DFT results

## NbV (Cmmm), strained +1.5% in shear between [100] and [001]
LDA results
density of states within about 0.2 eV of the Fermi energy: 1.594 states/eV per atom
mean magnitude of the group velocity on the Fermi surface: 4.031 10⁵ m/s

## HfW5N6 (P-31m)
r²SCAN results
density of states within about 0.4 eV of the Fermi energy: 0.409 states/eV per atom